tetragonal InAl$_3$P$_4$ in P-4m2, tetragonal was studied in HSE06 hybrid DFT, where its calculated band gap equals 2.2 eV.